Simulation summary

Crystal, Method, Remark, Base-10 logarithm of the high-pressure limiting rate constant (in s⁻¹) at 200 °C, Base-10 logarithm of the high-pressure limiting rate constant (in s⁻¹) at 300 °C, Base-10 logarithm of the high-pressure limiting rate constant (in s⁻¹) at 400 °C
the gas-phase reaction GaMe2(iPr) → GaHMe2 + propene, transition-state theory on r2SCAN-D4//PBE0-D3(BJ), not checked against measurements, -1.9, 0.7, 2.6